Computed values

rVV10 gives TeO2 [Pmc21] a lowest zone-centre optic mode frequency (negative when imaginary) of -48.15 cm⁻¹. SevenNet-0 (machine-learned potential) gives ordered PbZr0.5Hf0.5O3 [R3m] a lowest zone-centre optic mode frequency (negative when imaginary) of -74.23 cm⁻¹. PET-OMat-S (machine-learned potential) predicts that ZnAg2GeTe4 [I-42m] has a lowest zone-centre optic mode frequency (negative when imaginary) of 33.67 cm⁻¹. PBEsol gives Sc2NiZn3 [R-3m] a lowest zone-centre optic mode frequency (negative when imaginary) of 83.92 cm⁻¹, a phonon-limited in-plane resistivity ρab at 300 K of 34.23 micro-ohm cm, a c-axis resistivity due to electron-phonon scattering at 300 K of 33.78 micro-ohm cm, an electron-phonon interaction constant lambda of 0.555 and an electronic MFP λe (T = 300 K) of 3.472 nm. r2SCAN gives cristobalite-type AlPO4 [I-4] (+0.75% axial strain in the [100] direction) a lowest zone-centre optic mode frequency (negative when imaginary) of 117.5 cm⁻¹. HSE06 predicts that SnMg3Se4 [P4/mmm] has a lowest zone-centre optic mode frequency (negative when imaginary) of 51.16 cm⁻¹. PBEsol predicts that ordered SrTa0.5Nb0.5F7 [Pm] (-0.75% (001) biaxial strain) has a lowest zone-centre optic mode frequency (negative when imaginary) of 49.80 cm⁻¹, a direction-averaged optical dielectric constant of 2.571 and a long-wavelength refractive index n∞ averaged over polarisation directions of 1.603. PBEsol gives PdPtFeTa [I-4m2] (+2% (001) biaxial strain) a lowest zone-centre optic mode frequency (negative when imaginary) of 121.0 cm⁻¹. PBEsol predicts that 2H-CuYO2 (-1.6% (10-10) biaxial strain) has a lowest zone-centre optic mode frequency (negative when imaginary) of 23.51 cm⁻¹, a mean κ_lat (T = 300 K) of 12.87 W/(m K), a basal-plane (⊥ c) lattice thermal conductivity at T = 300 K of 12.85 W/(m K), a lattice thermal conductivity parallel to c (300 K) of 12.91 W/(m K) and a directionally averaged lattice thermal conductivity at 300 K without isotope scattering of 13.01 W/(m K). PET-OMAD-S (machine-learned potential) predicts that ordered Hg0.25Zn0.75Se0.75Te0.25 [Pmm2] has a lowest zone-centre optic mode frequency (negative when imaginary) of 30.69 cm⁻¹. PET-OMat-S (machine-learned potential) predicts that RuCoNiAl3 [P4mm] has a lowest zone-centre optic mode frequency (negative when imaginary) of 134.3 cm⁻¹. PBEsol gives InAl5N4As2 [R3] (+0.8% biaxial strain in the (0001) plane) a lowest zone-centre optic mode frequency (negative when imaginary) of 94.82 cm⁻¹, a direction-averaged optical dielectric constant of 7.227 and a long-wavelength refractive index n∞ averaged over polarisation directions of 2.688. PBEsol gives Ta2HfGe2Si4 [C222] a lowest zone-centre optic mode frequency (negative when imaginary) of 86.00 cm⁻¹, an electron-phonon interaction constant lambda of 0.246 and an electronic MFP λe (T = 300 K) of 16.30 nm. HISS gives PbCdBe2Se4 [I-4] a lowest zone-centre optic mode frequency (negative when imaginary) of 51.52 cm⁻¹. PBEsol predicts that V2TaSn [Cmcm] (-2.25% biaxial strain in the (001) plane, other dimensions held) has a lowest zone-centre optic mode frequency (negative when imaginary) of 92.60 cm⁻¹. r2SCAN predicts that Cu4As [I4/m] (-2.4% uniaxial strain along [110]) has a lowest zone-centre optic mode frequency (negative when imaginary) of 105.3 cm⁻¹. MACE-MPA-0 (machine-learned potential) gives La3Ga2 [I4/mmm] (remark: doubtful: it relaxed to a cell whose proportions differ from the given one's by over 8%) a lowest zone-centre optic mode frequency (negative when imaginary) of 47.33 cm⁻¹. PBEsol predicts that monoclinic NiP2 [C2/c] (ε_biax = +3% in the (010) plane, all other strains zero) has a lowest zone-centre optic mode frequency (negative when imaginary) of 101.9 cm⁻¹. Stillinger-Weber (force field) gives ordered Cd0.4Zn0.6S0.2Se0.8 [R3m] (-4.5% (11-20) biaxial strain) a lowest zone-centre optic mode frequency (negative when imaginary) of 47.40 cm⁻¹. PET-OMat-S (machine-learned potential) predicts that rhombohedral BiBaO3 (-1.6% axial strain in the [0001] direction) has a lowest zone-centre optic mode frequency (negative when imaginary) of 25.74 cm⁻¹. LDA predicts that InK2RbCl4 [P2/m] has a lowest zone-centre optic mode frequency (negative when imaginary) of 40.26 cm⁻¹. PET-MAD-S 1.6 (machine-learned potential) gives Na8SF6 [R-3] (lattice fixed to that of Ag8SF6) a lowest zone-centre optic mode frequency (negative when imaginary) of 43.21 cm⁻¹. PET-OMAD-S (machine-learned potential) predicts that AlCu2Ir [P2/m] has a lowest zone-centre optic mode frequency (negative when imaginary) of 79.23 cm⁻¹. MACE-MPA-0 (machine-learned potential) gives HfTi2C2N [P3m1] a lowest zone-centre optic mode frequency (negative when imaginary) of 131.5 cm⁻¹.